[PBEsol] LiPd [P6̄m2, #187] (remark: not checked against measurements): electron-phonon coupling strength λ = 0.143, transport electron-phonon coupling constant λ_tr along a = 0.150, transport electron-phonon coupling strength λ_tr for current along c = 0.110, ω_log = 16.7 meV